{"formula": "WVTa", "sg": "I4mm", "xc": "DFT-r2SCAN", "magnetic moment per atom [Bohr magnetons per atom]": 0.00}
{"formula": "LaZn3As3", "sg": "Pnma", "xc": "r2SCAN+D4", "G [GPa]": 41, "modulus of elasticity [GPa]": 104}
{"formula": "YRh4Ge6", "sg": "I-42m", "case": "interstitial Cu", "xc": "DFT-r2SCAN", "Cu–host binding energy for a single guest atom [eV]": -0.55, "lattice volume expansion due to a single copper interstitial [Å3]": 5.7, "change in total magnetization of the cell upon insertion of one Cu atom [Bohr magnetons]": 0.00}
{"formula": "WRbOBr4", "sg": "C2", "xc": "r2SCAN+rVV10", "formation enthalpy [eV/atom]": -1.36}
{"formula": "PbSrGeO5(100)", "sg": "C2/c", "xc": "DFT-r2SCAN", "surface energy σ [J m⁻²]": 0.58}
{"formula": "Co4Mn3Si", "sg": "Im-3m", "xc": "DFT-r2SCAN", "crystallographic density D_x [g/cm³]": 7.96, "energy relative to competing phases [meV atom⁻¹]": 54, "cohesive energy per atom [eV/atom]": 4.43, "N(E_F) [per eV per atom]": 0.43}
{"formula": "InBi2S4", "sg": "R-3m", "xc": "r2SCAN+rVV10", "volume [Å^3/atom]": 25.0}
{"formula": "Zn2MgSe3", "sg": "Cc", "xc": "DFT-HSE06", "calculated direct band gap [eV]": 2.79}
{"formula": "V2Zr2C3", "sg": "C2/m", "case": "nitrogen dissolved at low concentration", "xc": "DFT-r2SCAN", "C-site substitutional solution enthalpy of N [eV]": -3.21, "enthalpy of solution of N substituting for C at the solubility limit [eV]": 0.41, "relaxation volume of N on the C site [Å3]": -1.8}
{"formula": "Sn4Cu4Pr3(121)", "sg": "Immm", "case": "slab: large", "xc": "RPBE", "adsorption energy of atomic hydrogen at the GGA-RPBE level [eV]": -0.325}
{"formula": "HfIr2", "sg": "I41/amd", "case": "(001) surface", "xc": "DFT-r2SCAN", "work function φ [eV]": 4.80}
{"formula": "Au2ZnO4", "sg": "I41/amd", "xc": "r2SCAN+U+rVV10", "volume [Å^3/atom]": 13.8}